Calculated properties

Compound	Symmetry	Method	Rigidity modulus [GPa]	Elastic modulus [GPa]
TaI2Cl2	Immm, No. 71	r2SCAN+rVV10	12	29
Sc3HfN3	Pm-3m, No. 221	DFT (r2SCAN)	141	341